{"compound": "monoclinic BaSr2Al2As4 (barium strontium aluminum arsenide)", "space_group": "C2/m", "method": "r2SCAN+rVV10", "electron effective mass for density of states calculations [mₑ]": 0.55, "effective density of states at the conduction band edge at 300 K [per cm³]": 1e+19, "energy separation to the next conduction band [eV]": 0.67, "hole effective mass mh* [mₑ]": 0.50, "hole DOS effective mass [mₑ]": 0.90, "300 K effective density of valence-band states NV [per cm³]": 2.2e+19}
{"compound": "rhombohedral PbInSeI", "space_group": "R3m", "method": "r2SCAN+rVV10", "electron effective mass for density of states calculations [mₑ]": 1.3, "effective density of states at the conduction band edge at 300 K [per cm³]": 3.6e+19, "energy separation to the next conduction band [eV]": 1.34, "hole effective mass mh* [mₑ]": 0.21, "hole DOS effective mass [mₑ]": 0.20, "300 K effective density of valence-band states NV [per cm³]": 2.2e+18}
{"compound": "monoclinic TlSr2TaO6 (thallium strontium tantalum oxide)", "space_group": "P2_1/c", "method": "r²SCAN", "electron effective mass for density of states calculations [mₑ]": 0.50, "effective density of states at the conduction band edge at 300 K [per cm³]": 9e+18, "energy separation to the next conduction band [eV]": 0.00, "hole effective mass mh* [mₑ]": 2.0, "hole DOS effective mass [mₑ]": 4.1, "300 K effective density of valence-band states NV [per cm³]": 2.1e+20}
{"compound": "SrCoPoO5", "space_group": "C2/c", "method": "r2SCAN+U", "electron effective mass for density of states calculations [mₑ]": 0.50, "effective density of states at the conduction band edge at 300 K [per cm³]": 9e+18, "energy separation to the next conduction band of the same spin [eV]": 1.12, "hole effective mass mh* [mₑ]": 20, "hole DOS effective mass [mₑ]": 20, "300 K effective density of valence-band states NV [per cm³]": 2.2e+21}
{"compound": "HfWO4", "space_group": "Cmmm", "method": "r2SCAN+U", "electron effective mass for density of states calculations [mₑ]": 2.1, "effective density of states at the conduction band edge at 300 K [per cm³]": 7.5e+19, "energy separation to the next conduction band of the same spin [eV]": 1.38, "hole effective mass mh* [mₑ]": 1.7, "hole DOS effective mass [mₑ]": 2.5, "300 K effective density of valence-band states NV [per cm³]": 1e+20}
{"compound": "tetragonal K2GeBr2Cl2", "space_group": "I4/mmm", "method": "r2SCAN+rVV10", "electron effective mass for density of states calculations [mₑ]": 0.89, "effective density of states at the conduction band edge at 300 K [per cm³]": 2.1e+19, "energy separation to the next conduction band [eV]": 0.00, "hole effective mass mh* [mₑ]": 0.19, "hole DOS effective mass [mₑ]": 0.72, "300 K effective density of valence-band states NV [per cm³]": 1.5e+19}
{"compound": "CsAgMoBr6", "space_group": "C2", "method": "r2SCAN+U+rVV10", "electron effective mass for density of states calculations [mₑ]": 12, "effective density of states at the conduction band edge at 300 K [per cm³]": 1e+21, "energy separation to the next conduction band of the same spin [eV]": 2.68, "hole effective mass mh* [mₑ]": 9.4, "hole DOS effective mass [mₑ]": 9.1, "300 K effective density of valence-band states NV [per cm³]": 6.8e+20}
{"compound": "trigonal CsRbPaBr6 (cesium rubidium protactinium bromide)", "space_group": "P-31c", "method": "r2SCAN+rVV10", "electron effective mass for density of states calculations [mₑ]": 18, "effective density of states at the conduction band edge at 300 K [per cm³]": 1.9e+21, "energy separation to the next conduction band of the same spin [eV]": 0.00, "energy offset to the CBM of the other spin channel [eV]": 0.42, "hole DOS effective mass [mₑ]": 20, "300 K effective density of valence-band states NV [per cm³]": 2.2e+21}
{"compound": "rhombohedral AgSn2TeS3", "space_group": "R-3m", "method": "r2SCAN+rVV10", "electron effective mass for density of states calculations [mₑ]": 0.52, "effective density of states at the conduction band edge at 300 K [per cm³]": 9.4e+18, "energy separation to the next conduction band [eV]": 0.00, "hole effective mass mh* [mₑ]": 0.88, "hole DOS effective mass [mₑ]": 3.8, "300 K effective density of valence-band states NV [per cm³]": 1.9e+20}
{"compound": "trigonal RbLiPdCl6 (rubidium lithium palladium chloride)", "space_group": "P312", "method": "r2SCAN+rVV10", "electron effective mass for density of states calculations [mₑ]": 14, "effective density of states at the conduction band edge at 300 K [per cm³]": 1.4e+21, "energy separation to the next conduction band [eV]": 0.01, "hole effective mass mh* [mₑ]": 7.9, "hole DOS effective mass [mₑ]": 11, "300 K effective density of valence-band states NV [per cm³]": 8.9e+20}
{"compound": "triclinic FeSnF4 (iron tin fluoride)", "space_group": "P-1", "method": "r2SCAN+U", "electron effective mass for density of states calculations [mₑ]": 0.65, "effective density of states at the conduction band edge at 300 K [per cm³]": 1.3e+19, "energy separation to the next conduction band of the same spin [eV]": 0.50, "hole effective mass mh* [mₑ]": 45, "hole DOS effective mass [mₑ]": 21, "300 K effective density of valence-band states NV [per cm³]": 2.3e+21}
{"compound": "triclinic C18H32CuN2O8P2", "space_group": "P-1", "method": "r2SCAN+rVV10", "electron effective mass for density of states calculations [mₑ]": 7.7, "effective density of states at the conduction band edge at 300 K [per cm³]": 5.3e+20, "energy separation to the next conduction band of the same spin [eV]": 0.18, "energy offset to the CBM of the other spin channel [eV]": 0.20, "hole DOS effective mass [mₑ]": 12, "300 K effective density of valence-band states NV [per cm³]": 1e+21}
{"compound": "tetragonal Mn2GeSe4", "space_group": "I-4", "method": "r2SCAN+rVV10", "electron effective mass for density of states calculations [mₑ]": 0.75, "effective density of states at the conduction band edge at 300 K [per cm³]": 1.6e+19, "energy separation to the next conduction band of the same spin [eV]": 1.00, "energy offset to the CBM of the other spin channel [eV]": 0.03, "hole effective mass mh* [mₑ]": 0.99, "hole DOS effective mass [mₑ]": 2.6}
{"compound": "monoclinic Ca2MnVO6 (calcium manganese vanadium oxide)", "space_group": "P2_1/m", "method": "r2SCAN+U", "electron effective mass for density of states calculations [mₑ]": 3.7, "effective density of states at the conduction band edge at 300 K [per cm³]": 1.8e+20, "energy separation to the next conduction band of the same spin [eV]": 0.04, "hole effective mass mh* [mₑ]": 4.4, "hole DOS effective mass [mₑ]": 9.5, "300 K effective density of valence-band states NV [per cm³]": 7.4e+20}
{"compound": "Ba2GdCu5S6", "space_group": "C2/m", "method": "r²SCAN", "electron effective mass for density of states calculations [mₑ]": 1.5, "effective density of states at the conduction band edge at 300 K [per cm³]": 4.7e+19, "energy separation to the next conduction band of the same spin [eV]": 0.26, "hole effective mass mh* [mₑ]": 1.1, "hole DOS effective mass [mₑ]": 1.3, "300 K effective density of valence-band states NV [per cm³]": 3.9e+19}
{"compound": "monoclinic Cs3ScPu2Se6 (cesium scandium plutonium selenide)", "space_group": "C2/m", "method": "r2SCAN+rVV10", "electron effective mass for density of states calculations [mₑ]": 10, "effective density of states at the conduction band edge at 300 K [per cm³]": 8.1e+20, "energy separation to the next conduction band of the same spin [eV]": 0.00, "energy offset to the CBM of the other spin channel [eV]": 0.50, "hole effective mass mh* [mₑ]": 0.75, "hole DOS effective mass [mₑ]": 0.71}